1. clean Ge(100)-p(2×2) buckled-dimer surface after addition of 1.6 O atoms per nm², recoil ejection of GeO from the surface, outward normal recoil on the GeO moiety as a whole, bridging ligands shared with neighbours included, surface coordination 3 Ge-Ge/1 Ge-O/1 O-Ge, Ge 0.82 Å down from the highest atom, 1.28 nm² surface cell, 0 K: DFT (r2SCAN) mean d_Ge-Ge to the surface prior to the kick 2.61 angstrom, Ge–O bond length to the surface before the recoil 1.98 angstrom, O–Ge bond length to the surface before the recoil 1.82 angstrom, r(Ge–O) within the group, before the kick 1.82 angstrom, net Bader (AIM) charge on the group in the pre-recoil state -0.24 e, mean Bader charge on the bonded O neighbors before the kick -1.23 e